Computed values

Task: estimate the rev-vdW-DF2 result for Zr_Mo defect 1.7 Å beneath the Si-terminated hexagonal MoSi₂(10-11) surface.
Answer: h_Zr above the clean-surface top atomic plane -1.34 Å, distance of Zr from the ideal lattice position 0.34 Å, closest zirconium–silicon contact distance 2.64 Å, closest zirconium–molybdenum contact distance 3.18 Å, Zr Bader charge 1.25 e and maximum host-atom displacement Δr_max 0.30 Å